Computed values

## the aqueous cleavage of the Si-O bond of Si(OSiH3)2(NH2)-OSiH3 (a cluster model of silicon oxynitride) by OH⁻, 3 further explicit waters, etchant at 1 mol/L, associative path
ωB97M-V/SMD//B3LYP-D4 results
remark: this method missed its lab check
relative electronic energy of the pre-reactive complex (separated reactants set to zero): -32.3 kJ/mol
electronic energy of TS1 (Si–O bond formation) relative to the isolated reactants: -36.5 kJ/mol
electronic energy change on forming the intermediate adduct from the isolated reactants: -94.4 kJ/mol
electronic energy of TS2 (Si-O bond cleavage) relative to the separated reactants: -55.0 kJ/mol
electronic energy ΔE of the product complex referenced to the free reactants: -112.6 kJ/mol